Computed values

With r2SCAN+rVV10, we obtain for a free-standing (110) film of 2 cation layers cut from tetragonal (P42/nmc) ZrO2 (indexed on a 3.6 × 3.6 × 5.2 Å cell, with 2 × (O replaced by 2 F) on each face per 26 Å² cell) (remark: not checked against measurements; the film left that phase as it relaxed, and what it became depends on the search) a spacing between cation layers 1 and 2 (counted from the surface, mean of both faces) of 2.825 Å.